Computed values

Compound & Symmetry & Method & Result \\
\hline
tetragonal Sr2Zn4GaSi3 & P-4m2 & DFT-r2SCAN & dNN(Zn–Si) 2.46 Å; dNN(Zn–Ga) 2.57 Å; dNN(Sr–Si) 3.24 Å \\
Sr2Rh3IrAs4 & P-4m2 & DFT-r2SCAN & dNN(Rh–As) 2.46 Å; dNN(Ir–As) 2.54 Å; dNN(Sr–As) 3.26 Å \\
hexagonal Ti3NiIr2Al3 & P-62m & DFT-r2SCAN & dNN(Ni–Al) 2.41 Å; dNN(Ir–Al) 2.66 Å; dNN(Ti–Ir) 2.66 Å \\
monoclinic NaScCr2O8·2H2O & C2/c & DFT-r2SCAN & dNN(O–H) 0.98 Å; dNN(Cr–O) 1.60 Å; dNN(Sc–O) 2.08 Å; dNN(Na–O) 2.48 Å \\
tetragonal Zr5Zn2Bi & I4/mcm & DFT-r2SCAN & first-neighbor distance r(Zn–Zn) 2.68 Å; dNN(Zr–Zn) 2.84 Å; dNN(Zr–Bi) 3.05 Å \\
triclinic NaIn2TiI6 & P1 & r2SCAN+U+rVV10 & dNN(Ti–I) 2.81 Å; dNN(Na–I) 3.08 Å; dNN(In–I) 3.44 Å \\
orthorhombic FeCo2 & Cmmm & DFT-r2SCAN & first-neighbor distance r(Co–Co) 2.44 Å; dNN(Fe–Co) 2.44 Å \\
orthorhombic KSr3Br7 & Cmcm & r2SCAN+rVV10 & dNN(Sr–Br) 3.00 Å; dNN(K–Br) 3.08 Å \\
hexagonal Y10Ge3Bi3 & P-62m & DFT-r2SCAN & dNN(Y–Ge) 2.99 Å; dNN(Y–Bi) 3.04 Å; first-neighbor distance r(Y–Y) 3.07 Å \\
tetragonal Ac2HgO2 & I4/mmm & r2SCAN+rVV10 & dNN(Ac–O) 2.47 Å; dNN(Hg–Ac) 3.68 Å \\
orthorhombic Ca2Cu2Zn & Immm & DFT-r2SCAN & dNN(Cu–Zn) 2.51 Å; dNN(Ca–Cu) 3.07 Å \\
monoclinic Ba8SnGe2 & C2/m & DFT-r2SCAN & dNN(Ba–Ge) 3.27 Å; dNN(Ba–Sn) 3.54 Å \\
Li3Sm2DySe6 & C2/m & DFT-r2SCAN & dNN(Li–Se) 2.83 Å; dNN(Dy–Se) 2.86 Å; dNN(Sm–Se) 2.91 Å \\
monoclinic Ag4OF2 & C2/m & DFT-r2SCAN & dNN(Ag–O) 2.25 Å; dNN(Ag–F) 2.32 Å \\
monoclinic Pd5Au2 & C2/c & DFT-r2SCAN & first-neighbor distance r(Pd–Pd) 2.75 Å; dNN(Pd–Au) 2.78 Å \\
Fe4ZnC & C2/c & DFT-r2SCAN & dNN(Fe–C) 1.91 Å; dNN(Fe–Zn) 2.56 Å \\
hexagonal Sc4AlC2Sb & P-6m2 & DFT-r2SCAN & dNN(Sc–C) 2.26 Å; dNN(Sc–Sb) 3.11 Å; dNN(Sc–Al) 3.12 Å \\
tetragonal TmCo2B2C & I4/mmm & DFT-r2SCAN & dNN(B–C) 1.50 Å; dNN(Co–B) 2.07 Å; dNN(Tm–C) 2.43 Å \\
tetragonal MnHf4N5 & I4/m & DFT-r2SCAN & dNN(Hf–N) 2.23 Å; dNN(Mn–N) 2.25 Å \\
triclinic C12H11NO3 & P-1 & r2SCAN+rVV10 & dNN(H–O) 1.00 Å; dNN(C–H) 1.08 Å; dNN(C–O) 1.23 Å; first-neighbor distance r(C–C) 1.38 Å; dNN(C–N) 1.38 Å \\
trigonal CsHgSbCl6 & P312 & r2SCAN+rVV10 & dNN(Sb–Cl) 2.67 Å; dNN(Hg–Cl) 2.68 Å; dNN(Cs–Cl) 3.43 Å \\
La8PTe4S3 & R-3m & r2SCAN+rVV10 & dNN(La–P) 2.93 Å; dNN(La–S) 2.94 Å; dNN(La–Te) 3.26 Å \\
Ba3Rh2WO9 & P63/mmc & DFT-r2SCAN & dNN(W–O) 1.92 Å; dNN(Rh–O) 2.02 Å; dNN(Ba–O) 2.82 Å \\
CsNaPbS2 & C2/m & r2SCAN+rVV10 & dNN(Na–S) 2.65 Å; dNN(Pb–S) 2.68 Å; dNN(Cs–S) 3.39 Å \\